DFT results

r²SCAN run on amorphous InGaZnO₄, O atom (neighbours Zn at 1.96 Å (which has 4 O), Ga at 2.07 Å (5 O), In at 2.28 Å (6 O), In at 2.31 Å (5 O); 2.84 Å from the defect) at an O vacancy holding two H (charge +1; as one H on metal and a hydroxyl; the missing O was bonded to 1 In and 2 Ga; nearest metals Ga at 2.0 Å, Ga at 2.2 Å, In at 2.3 Å, Zn at 2.9 Å and Zn at 3.0 Å) (remark: a learned potential made the glass; it may ionize in a larger cell; this form is never the stable one in HSE06) finished: net s spin on the atom (in its PAW sphere) = 0.007 electrons, net p spin on the atom (in its PAW sphere) = 0.036 electrons